Simulation summary

Within HSE06, Tb$_4$CoFeAlCrO$_{12}$ in No. 2 (remark: 4f levels left out) is found to have a computed lowest direct bandgap of 3.19 eV and a computed fundamental gap including spin–orbit effects of 3.14 eV.